Calculated properties

## platinum (Pt) (space group Fm-3m), unsupported (111) film with a thickness of 4.07 nm, made, d = 18 ML, current parallel to [10-1], T = 300 K
PBEsol + non-self-consistent spin-orbit coupling results
remark: not checked against measurements
ballistic conductance per unit width G/W: 81.0 G₀/nm
ballistic conductance per unit cross-sectional area: 1.54 ×10¹⁵ S/m²
ratio of ballistic conductance per cross-sectional area to that of the bulk: 0.875
(σ/τ)/(σ/τ)_bulk at equal constant τ: 0.747

## bare Mo(110), reaction Mo(PhEt)2 → C16H19Mo* + H* (by C-H scission; Mo(PhEt)2 = bis(ethylbenzene)molybdenum) at a full inhibitor layer of (dimethylamino)trimethylsilane (bound by SiMe3(NMe2) → SiC5H14N* + ½ H2; 2.0 per nm²), 1.54 nm² cell
r2SCAN+rVV10 results
remark: not checked against measurements; a structure isn't fully relaxed; an unconfirmed saddle
E_TS relative to the separated reactants: 0.51 eV
ΔE_TS = E_TS(with inhibitor) − E_TS(without inhibitor), best site on each surface: 4.04 eV

## free pair of neutral potassium and thallium atoms, lowest-lying state found, unrestricted orbitals
scalar-relativistic r2SCAN results
net number of unpaired electrons at 0.3 Å: 0.00
net number of unpaired electrons at 0.35 Å: 0.00
net number of unpaired electrons at 0.4 Å: 0.00
net number of unpaired electrons at 0.45 Å: 0.00
net number of unpaired electrons at 0.5 Å: 4
net number of unpaired electrons at 0.6 Å: 4

## gaseous GeCl3(NH2), name: aminotrichlorogermane
ωB97X-D3(BJ) results
E_ZPE: 0.830 eV
lowest normal-mode frequency (harmonic): 99 cm-1
maximum harmonic wavenumber ν̃_max: 3673 cm-1